[r²SCAN+rVV10] triclinic Cu12Cd6Sn5MoTe18Se5Br (P1, #1): mass density = 6.00 g/cm3, decomposition energy (negative if stable) = 91 meV per atom, E_coh = 3.18 eV atom⁻¹
[r²SCAN+U] orthorhombic Cu(NO3)2 (Pbca, #61): mass density = 2.98 g/cm3, decomposition energy (negative if stable) = 13 meV per atom
[r²SCAN+rVV10] tetragonal Th2NiPtSn2 (P-4m2, #115): mass density = 10.75 g/cm3, decomposition energy (negative if stable) = 9 meV per atom, E_coh = 6.05 eV atom⁻¹
[r²SCAN+U] monoclinic Ni3Co2O6 (C2/m, #12): mass density = 6.33 g/cm3, decomposition energy (negative if stable) = 114 meV per atom
[r²SCAN+rVV10] AgAlI3Br (Pnma): mass density = 4.39 g/cm3, decomposition energy (negative if stable) = 20 meV per atom, E_coh = 2.82 eV atom⁻¹
[r²SCAN+rVV10] trigonal AlSi12C12NH (P-3m1, #164): mass density = 3.13 g/cm3, decomposition energy (negative if stable) = 26 meV per atom, E_coh = 6.36 eV atom⁻¹
[r2SCAN] tetragonal MgGa2SnP4 (I-4, #82): mass density = 3.75 g/cm3, E_coh = 3.47 eV atom⁻¹
[r2SCAN] rhombohedral Zr26Pd21Cu5Sn26 (R3, #146): mass density = 8.06 g/cm3, decomposition energy (negative if stable) = 25 meV per atom, E_coh = 5.09 eV atom⁻¹, DOS at EF = 0.23 per eV per atom
[r²SCAN+rVV10] rhombohedral Ca4Al2Sb2Te3 (R-3m, #166): mass density = 4.21 g/cm3, decomposition energy (negative if stable) = 30 meV per atom, E_coh = 3.95 eV atom⁻¹
[r²SCAN+rVV10] monoclinic Ba4N2I (P2/m, #10): mass density = 4.90 g/cm3, E_coh = 3.82 eV atom⁻¹
[r²SCAN+rVV10] tetragonal BaPaN2 (P4/nmm, #129): mass density = 7.89 g/cm3, decomposition energy (negative if stable) = 181 meV per atom, E_coh = 6.00 eV atom⁻¹, DOS at EF = 0.32 per eV per atom
[r²SCAN+rVV10] In4AsP3 (Amm2): mass density = 4.98 g/cm3, decomposition energy (negative if stable) = 4 meV per atom, E_coh = 3.39 eV atom⁻¹
[r2SCAN] tetragonal Zr2SiAs3 (P-4m2, #115): mass density = 6.49 g/cm3, decomposition energy (negative if stable) = 33 meV per atom, E_coh = 5.01 eV atom⁻¹, DOS at EF = 0.26 per eV per atom
[LDA] cubic ScHf3Pt4Ge4 (P-43m, #215): mass density = 12.28 g/cm3, decomposition energy (negative if stable) = 41 meV per atom, DOS at EF = 0.49 per eV per atom
[r2SCAN] tetragonal MnFe2Co (I4/mmm, #139): mass density = 7.98 g/cm3, decomposition energy (negative if stable) = 195 meV per atom, E_coh = 4.28 eV atom⁻¹, DOS at EF = 0.53 per eV per atom
[r²SCAN+rVV10] monoclinic Hg3Te2Se (C2, #5): mass density = 8.80 g/cm3, decomposition energy (negative if stable) = 13 meV per atom, E_coh = 1.84 eV atom⁻¹
[r2SCAN] orthorhombic Fe2Cu2Si (Cmcm, #63): mass density = 7.71 g/cm3, decomposition energy (negative if stable) = 31 meV per atom, E_coh = 4.46 eV atom⁻¹, DOS at EF = 0.29 per eV per atom
[r2SCAN] tetragonal Zr5Sn2Si (I4/mcm, #140): mass density = 7.06 g/cm3, decomposition energy (negative if stable) = -3 meV per atom, E_coh = 5.68 eV atom⁻¹, DOS at EF = 0.63 per eV per atom
[r2SCAN] monoclinic KCa2Ta3O10 (P21/m, #11): mass density = 6.13 g/cm3, decomposition energy (negative if stable) = 20 meV per atom, E_coh = 6.76 eV atom⁻¹
[r²SCAN+rVV10] monoclinic Fr6ScSb3 (P21/m, #11): mass density = 6.04 g/cm3, decomposition energy (negative if stable) = 5 meV per atom
[r2SCAN] Zr2Ni5Rh (Amm2): mass density = 9.03 g/cm3, decomposition energy (negative if stable) = 12 meV per atom, E_coh = 5.49 eV atom⁻¹, DOS at EF = 0.68 per eV per atom
[r2SCAN] triclinic Li13Zn11N12 (P1, #1): mass density = 4.70 g/cm3, decomposition energy (negative if stable) = 29 meV per atom, E_coh = 2.98 eV atom⁻¹, DOS at EF = 0.17 per eV per atom
[r2SCAN] monoclinic ordered Ba1.5Sr0.5Ge (P21/m, #11): mass density = 4.73 g/cm3, decomposition energy (negative if stable) = 0 meV per atom, E_coh = 3.26 eV atom⁻¹
[r2SCAN] tetragonal Zr3SiO8 (I-42m, #121): mass density = 5.53 g/cm3, decomposition energy (negative if stable) = 47 meV per atom, E_coh = 7.24 eV atom⁻¹
[r²SCAN+rVV10] Ga8Se9 (P3m1): mass density = 5.10 g/cm3, decomposition energy (negative if stable) = 24 meV per atom, E_coh = 3.50 eV atom⁻¹
[r2SCAN] hexagonal Zr4PbO2 (P63/mmc, #194): mass density = 8.42 g/cm3, decomposition energy (negative if stable) = 212 meV per atom, E_coh = 6.06 eV atom⁻¹, DOS at EF = 0.36 per eV per atom
[r2SCAN] Sr2ScAsO6 (Fm-3m): mass density = 5.45 g/cm3, decomposition energy (negative if stable) = 28 meV per atom, E_coh = 5.64 eV atom⁻¹
[r²SCAN+rVV10] hexagonal HoErHfB6 (P6mm, #183): mass density = 9.64 g/cm3, DOS at EF = 0.245 per eV per atom
[r2SCAN] cubic Ni2ZnGa (Fm-3m, #225): mass density = 8.94 g/cm3, decomposition energy (negative if stable) = 4 meV per atom, E_coh = 3.72 eV atom⁻¹, DOS at EF = 0.50 per eV per atom
[r2SCAN] trigonal NaMg6Hf11Cd3ZnB30 (P31m, #157): mass density = 7.38 g/cm3, decomposition energy (negative if stable) = 65 meV per atom, E_coh = 5.90 eV atom⁻¹, DOS at EF = 0.11 per eV per atom
[r²SCANh] rhombohedral Ba14PbBi6In6UO42 (R-3, #148): mass density = 7.72 g/cm3
[r2SCAN] enargite-type Cu3PS4: mass density = 4.24 g/cm3, decomposition energy (negative if stable) = -64 meV per atom, E_coh = 3.73 eV atom⁻¹